Simulation summary

Formula  Space group  System  Functional  Remark  Result
CH2OH adsorbed on Ir(111) with an O precoverage of 9.7 nm⁻²  -  periodic surface cell of 1.03 square nanometres  rev-vdW-DF2  this method missed its lab check on clean surfaces; the layer rearranges into a higher form than its reference, and a lower one may exist; the search may have missed a lower arrangement of the layer  formation energy (against CH4(g), H2O(g) and H2(g)) 1.25 eV; change in adsorption energy from the clean surface (positive if weaker) 0.50 eV
In-Ga-O in the amorphous phase (In:Ga at. ratio 1:1)  -  O atom (bonded to 2 Ga; to 1 In and 2 Ga without the defect; 1.87 Å from the defect) at an O vacancy with one H 4.3 Å away (charge -1; as H on metal; the missing O was bonded to 1 In and 2 Ga; the metals nearest to the vacant site are Ga at 1.6 Å, Ga at 1.7 Å, In at 1.8 Å, Ga at 2.7 Å and Ga at 4.2 Å)  r2SCAN  not checked against measurements; a learned potential made the glass; metals trap two of the electrons, and in HSE06 such forms are almost never as stable as charge +1; without the cell's charged background, about 0.2 eV higher per unit of positive charge; with the core hole its sign may differ  initial-state O 1s binding-energy shift (relative to its element's mean in the defect-free film) -0.41 eV; initial-state O 1s binding-energy shift (relative to the same atom without the defect) -0.06 eV
β-gallia  -  pair made of Li at the Ga position and In at the Ga position, charge state -2, at the Ga site coordinated by 6 O at 1.94–2.07 Å  r2SCAN  such values missed their lab check  initial-state O 1s binding-energy shift from the perfect crystal (one atom 1.4 Å from the defect's centre) -1.52 eV; initial-state O 1s binding-energy shift from the perfect crystal (one atom 1.5 Å from the defect's centre) -1.51 eV; initial-state O 1s binding-energy shift from the perfect crystal (one atom 2.4 Å from the defect's centre) -1.64 eV; initial-state O 1s binding-energy shift from the perfect crystal (one atom 2.6 Å from the defect's centre) -0.84 eV; initial-state O 1s binding-energy shift from the perfect crystal (one atom 2.7 Å from the defect's centre, the lower in value of 2 sorts there) -1.44 eV; initial-state O 1s binding-energy shift from the perfect crystal (one atom 2.7 Å from the defect's centre, the higher in value of 2 sorts there) -0.80 eV
monoclinic HfO2  P21/c  La on Hf's site next to Si on Hf's site, charge 0, spin 1/2, about C1 symmetry, nucleus: Hf with 7 O at 2.04 to 2.23 Å, 2.17 Å from the atom with the most spin  PBEsol on HSE06 geometries  a lower, rearranged state exists  net spin on the atom (in its Voronoi cell) -0.004 electrons
GaN(0001) with NH2 on three in four of the top Ga atoms and NH3 on the rest  -  recoil ejection of NH3 from the surface, 1.05 nm² cell, 0 K, initial velocity along the outward normal given to the whole NH3 unit, which is anchored by 1 N-Ga bond and whose N sits 0.55 Å below the top atom  r2SCAN  not checked against measurements  frozen-atom removal energy (to take neutral NH3 far away with every atom frozen) 2.35 eV
baddeleyite (zirconium oxide)  -  pair made of a Zr vacancy and Ta at the Zr position, net charge -3 e  r2SCAN  such values missed their lab check  initial-state O 1s binding-energy shift from the perfect crystal (one atom 3.2 Å from the defect's centre) -1.07 eV; initial-state O 1s binding-energy shift from the perfect crystal (one atom 3.3 Å from the defect's centre) -0.60 eV; initial-state O 1s binding-energy shift from the perfect crystal (one atom 3.4 Å from the defect's centre) -0.46 eV; initial-state O 1s binding-energy shift from the perfect crystal (one atom 3.5 Å from the defect's centre) -1.09 eV; initial-state O 1s binding-energy shift from the perfect crystal (one atom 3.9 Å from the defect's centre) -0.40 eV; initial-state O 1s binding-energy shift from the perfect crystal (one atom 4.0 Å from the defect's centre) -1.11 eV
tantalum hemicarbide  P-3m1  Au_i diffusion  r2SCAN  -  Bader charge of Au (in the lowest state) -1.74 e; magnetic moment of Au (in the lowest state) 0 μB; relaxation volume (in the lowest state) 22.6 Å³; shortest Au-Ta distance (in the lowest state) 2.37 Å
α-cristobalite SiO2(101) at a surface fluorine coverage of 4.9 nm⁻²  -  surface O atom (bonded to 2 Si, and to Zr of the adsorbate; 1.3 Å below the adsorbate-free surface's top heavy atom) beside reacted Zr(NMe2)4 (split into C6H18FN3Zr (with F from the slab, on O and Si) and C2H6N (on Si)), θ = 0.61 nm⁻²  r²SCAN+rVV10  other products may be lower  shortest bond length O-Si 1.64 Å; longest bond length O-Si 1.71 Å; bond length O-Zr (to the adsorbate) 2.59 Å
proton dissociation step [Ca(NH2OH)(H2O)7]^2+ <=> [Ca(NH2OH)(OH)(H2O)6]^+ + H^+ in water  -  ligand, in any protonation state: hydroxylamine  LC-ωPBE-D3(BJ)/SMD//B3LYP-D4 with no outer waters and a literature proton hydration energy  the same calculation in ωB97M-V/SMD missed its lab check; the method's mean absolute error on like measurements is 4.1 log units  pKa at 25 °C 12.9
Mo(N(CH3)2)4 adsorbed on Si-terminated Mo5Si3(110)  -  -  rev-vdW-DF2  this method missed its lab check on binding energies; some starts fell apart, so it may be short-lived  harmonic free energy of adsorption at 10 Pa (200 °C) -0.67 eV; harmonic free energy of adsorption at 10 Pa (300 °C) -0.32 eV; harmonic free energy of adsorption at 10 Pa (400 °C) 0.03 eV
Si self-diffusion along the Σ5 (210)[001] symmetric tilt grain boundary in diamond-cubic Si  -  defect charge state 0  r2SCAN  not checked against measurements; not relaxed in its magnetic state  activation energy in the easiest direction minus the bulk's -0.84 eV
strontium-doped tetragonal Hf0.5Zr0.5O2 (space group P42/nmc) with Sr on 3.12% of its cation sites and compensating vacancies on 1.56% of its O sites  -  in-plane cell vectors of the polar phase's (111) plane scaled by 0% biaxial strain, own orientation of lowest energy, one special quasi-random Zr16Hf15SrO63 cell  HSE06 on r²SCAN+rVV10 geometries  the same calculation in r2SCAN+rVV10 missed its lab check  energy relative to the polar Pca21 film 38.8 meV per formula unit